gaseous BI, name: boron monoiodide / binary-encounter-Bethe (BEB) theory on G0W0 levels//ωB97X-D3(BJ) (remark: not checked against measurements) / electron energy at the peak of the ionisation cross section: 55 eV
gaseous GaF3(py), name: trifluoro(pyridine)gallium / binary-encounter-Bethe (BEB) theory on G0W0 levels//ωB97X-D3(BJ) (remark: not checked against measurements) / electron energy at the peak of the ionisation cross section: 94 eV